formula; symmetry; theory; E_form [eV atom⁻¹]
Al3CrNi2O8; #166; r2SCAN; -2.53
Ti2SnS2Se4; #156; rev-vdW-DF2; -0.93